Formula & Symmetry & Theory & Remark & Electronic DOS in a window of about ±0.4 eV centered on the Fermi energy [states/eV per atom] \\
\hline
AlGa$_{4}$Ir & I4/mcm & optB88-vdW & doubtful: the average over energy may be far from the value at the Fermi level itself, and can even change the other way & 0.360 \\